First-principles data

HSE run on Au3Sb2 [P-3m1] finished: density of states within about 0.2 eV of the Fermi level = 0.343 states/eV per atom
LDA run on CaNi4Sn6 [#121], (100) slab, thickness t = 10.1 Å finished: density of states within about 0.2 eV of the Fermi level = 0.590 states/eV per atom
rMS-RPBEl run on TaPd3, (10-10) surface slab, ~14 Å thick ({10-10} of the parent hexagonal lattice), outermost Pd replaced by Au finished: density of states within about 0.2 eV of the Fermi level = 0.600 states/eV per atom
GGA-PBEsol run on TaV5C6 [#12], (010) slab, thickness t = 4.4 Å finished: density of states within about 0.2 eV of the Fermi level = 0.676 states/eV per atom
r²SCAN run on Pd2AuCuSn4, (10-10) surface slab, approximately 11 Å thick, with In on the outermost Sn sites (remark: doubtful) finished: density of states within about 0.2 eV of the Fermi level = 0.366 states/eV per atom
r²SCAN run on SrZn2 [#191] finished: density of states within about 0.2 eV of the Fermi level = 0.683 states/eV per atom, mean Fermi velocity = 6.240 10⁵ m/s
HSE run on Rh4NiSi2 [R-3m] (remark: doubtful: a missing or small moment may come from starting with too little spin, or none) finished: density of states within about 0.2 eV of the Fermi level = 0.514 states/eV per atom
r2SCAN+D3(BJ) run on Zr2TiSe3Te3 [#8], isolated sheet, 2 layers thick finished: density of states within about 0.2 eV of the Fermi level = 0.203 states/eV per atom
r²SCAN run on BaCd, (110) film, about 9 Å thick, with Sr for the outermost Ba finished: density of states within about 0.2 eV of the Fermi level = 0.813 states/eV per atom
r2SCAN+SOC run on AuGa [P63/mmc], (11-20) surface, 9.6 Å film finished: density of states within about 0.2 eV of the Fermi level = 0.397 states/eV per atom
optB88-vdW run on PdAu [#51] finished: density of states within about 0.2 eV of the Fermi level = 0.736 states/eV per atom, mean Fermi velocity = 3.665 10⁵ m/s
HSE run on ZrAgAl [#194], (11-20) slab, thickness t = 6.8 Å finished: density of states within about 0.2 eV of the Fermi level = 0.787 states/eV per atom
r²SCAN run on Ta8Rh [I4/mmm], (100) surface, 9.7 Å film finished: density of states within about 0.2 eV of the Fermi level = 0.926 states/eV per atom
r²SCAN run on Cr4Ga [#87], (100) slab, thickness t = 9.5 Å (remark: doubtful) finished: density of states within about 0.2 eV of the Fermi level = 0.485 states/eV per atom, spin polarisation near the Fermi level = -23.42 %, largest spin moment on one atom = 3.543 μB
vdW-DF-cx run on SrMg4 [#87], (001) slab, thickness t = 10.6 Å finished: density of states within about 0.2 eV of the Fermi level = 0.676 states/eV per atom
HISS run on Cu2Al [#141], (001) slab, thickness t = 16.7 Å finished: density of states within about 0.2 eV of the Fermi level = 0.207 states/eV per atom
GGA-PBEsol run on Rh8Al [#139], (110) slab, thickness t = 11.3 Å finished: density of states within about 0.2 eV of the Fermi level = 1.458 states/eV per atom
r²SCAN run on BaLa2Pt [#166], (11-20) slab, thickness t = 6.3 Å finished: density of states within about 0.2 eV of the Fermi level = 1.847 states/eV per atom
r²SCAN run on Ir2NiGe4 [#12], (001) slab, thickness t = 11.1 Å finished: density of states within about 0.2 eV of the Fermi level = 0.473 states/eV per atom
GAM run on Ti3In2Se6 [C2/m], (010) surface, 16.0 Å film finished: density of states within about 0.2 eV of the Fermi level = 0.582 states/eV per atom
SG4 run on VPd2Cu, (110) surface slab, approximately 8 Å thick, with Au on the outermost Cu sites finished: density of states within about 0.2 eV of the Fermi level = 0.877 states/eV per atom
r2SCAN+D3(BJ)-ATM run on Ca5Au2 [#15], (001) slab, thickness t = 11.4 Å finished: density of states within about 0.2 eV of the Fermi level = 0.756 states/eV per atom
SG4 run on Hf3S4Te2 [C2/m] finished: density of states within about 0.2 eV of the Fermi level = 0.147 states/eV per atom
LDA run on Rb2TcCl2Br4 [#139], (101) slab, thickness t = 5.8 Å finished: density of states within about 0.2 eV of the Fermi level = 1.297 states/eV per atom
r2SCAN+rVV10 run on WRu2Al [#123], (110) slab, thickness t = 8.4 Å finished: density of states within about 0.2 eV of the Fermi level = 0.767 states/eV per atom
optPBE-vdW run on Nb3W2Mo2 [R-3m] finished: density of states within about 0.2 eV of the Fermi level = 0.540 states/eV per atom
GGA-PBEsol run on HfZr2Rh2NiAl3 [#38], (010) slab, thickness t = 6.1 Å (remark: doubtful) finished: density of states within about 0.2 eV of the Fermi level = 1.003 states/eV per atom
BLYP run on Ni2CuIn2 [#156], (11-20) slab, thickness t = 8.4 Å finished: density of states within about 0.2 eV of the Fermi level = 0.623 states/eV per atom
vdW-DF run on orthorhombic YFeO3 [#62], (100) slab, thickness t = 11.1 Å finished: density of states within about 0.2 eV of the Fermi level = 0.436 states/eV per atom, spin polarisation near the Fermi level = -61.17 %, largest spin moment on one atom = 3.019 μB
r²SCAN run on RhPdZnGa [#99], (110) slab, thickness t = 10.7 Å finished: density of states within about 0.2 eV of the Fermi level = 0.311 states/eV per atom
r²SCAN run on Mg2ZnO3, (001) surface slab, parent-cubic {100} orientation, thickness of about 13 Å, with replacement of the outermost zinc by copper finished: density of states within about 0.2 eV of the Fermi level = 0.359 states/eV per atom
r2SCAN+SOC run on YRh3P [#107], (100) slab, thickness t = 3.9 Å finished: density of states within about 0.2 eV of the Fermi level = 0.498 states/eV per atom